{"formula": "TaCo2Ni", "sg": "I-4m2", "xc": "DFT-PBEsol", "total magnetic moment per atom [μ_B/atom]": 0.39}
{"formula": "Na2MnSiSe4", "sg": "P-4", "xc": "DFT-PBEsol", "total magnetic moment per atom [μ_B/atom]": 0.00}
{"formula": "Na3ReH6", "sg": "Fm-3m", "xc": "SCAN", "total magnetic moment per atom [μ_B/atom]": 0.20}
{"formula": "Ca2MnI6", "sg": "P-31m", "case": "at 1 GPa", "xc": "CAM-B3LYP", "total magnetic moment per atom [μ_B/atom]": 0.56}
{"formula": "Li3CoC4", "sg": "Immm", "xc": "DFT-HSE06", "total magnetic moment per atom [μ_B/atom]": 0.03}
{"formula": "MoTiSe4", "sg": "C2/m", "case": "on the lattice of HfTiSe4", "xc": "DFT-HSE06", "total magnetic moment per atom [μ_B/atom]": 0.33}
{"formula": "Y2FeC", "sg": "Immm", "xc": "DFT-PBEsol", "total magnetic moment per atom [μ_B/atom]": 0.20}
{"formula": "NaCoCl3", "sg": "Cmc21", "xc": "rev-vdW-DF2", "total magnetic moment per atom [μ_B/atom]": 0.60}
{"formula": "SrVF6", "sg": "C2/m", "case": "on the lattice of SrMoF6", "xc": "DFT-HSE06", "total magnetic moment per atom [μ_B/atom]": 0.12}
{"formula": "CoCrH6", "sg": "R-3", "xc": "HSE03", "total magnetic moment per atom [μ_B/atom]": 0.38}
{"formula": "YTiF6", "sg": "Fm-3m", "case": "+1% biaxial strain in the (110) plane, other dimensions held", "xc": "DFT-PBEsol", "total magnetic moment per atom [μ_B/atom]": 0.12}
{"formula": "NbWFe2Co8", "sg": "P-4m2", "case": "+2.25% biaxial strain in the (100) plane", "xc": "N12", "total magnetic moment per atom [μ_B/atom]": 0.94}
{"formula": "CsInVCl6", "sg": "P312", "case": "spins up-up-down-down", "xc": "DFT-PBEsol", "total magnetic moment per atom [μ_B/atom]": 0.00}
{"formula": "La2NiPtO6", "sg": "C2/m", "case": "spins up-up-down", "xc": "WC", "total magnetic moment per atom [μ_B/atom]": 0.07}
{"formula": "FePd2Cu", "sg": "I4/mmm", "case": "spins up-up-down-down", "xc": "WC", "total magnetic moment per atom [μ_B/atom]": 0.00}
{"formula": "Ba2NbMoO6", "sg": "Fm-3m", "case": "at 10 GPa", "xc": "DFT (LDA)", "remark": "not the ground state", "total magnetic moment per atom [μ_B/atom]": 0.00}
{"formula": "HfTiCoIn", "sg": "P4mm", "case": "+2% uniaxial strain along [110], other dimensions held", "xc": "DFT-PBEsol", "total magnetic moment per atom [μ_B/atom]": 0.05}
{"formula": "Co8NiPd", "sg": "P3m1", "xc": "rMS-RPBEl", "total magnetic moment per atom [μ_B/atom]": 1.50}
{"formula": "Ba2CoB2O6", "sg": "R-3m", "case": "+1.2% biaxial strain in the (0001) plane", "xc": "HSEsol", "total magnetic moment per atom [μ_B/atom]": 0.27}
{"formula": "WFeRu6", "sg": "P4/mmm", "case": "+3.38% shear strain between [001] and [110]", "xc": "DFT-r2SCAN", "remark": "not the ground state", "total magnetic moment per atom [μ_B/atom]": 0.00}
{"formula": "MnH2", "sg": "I4/mmm", "case": "at 15 GPa", "xc": "MS-B86bl", "remark": "not the ground state", "total magnetic moment per atom [μ_B/atom]": 0.00}
{"formula": "FeCoPt", "sg": "P63/mmc", "case": "at 3 GPa", "xc": "PBEsol+SOC", "total magnetic moment per atom [μ_B/atom]": 1.60}
{"formula": "Cs2MnFeC6N6", "sg": "Fm-3m", "xc": "DFT-PBEsol", "total magnetic moment per atom [μ_B/atom]": 0.06}
{"formula": "Mn5Al2C3", "sg": "R-3m", "xc": "DFT-PBEsol", "total magnetic moment per atom [μ_B/atom]": 0.80}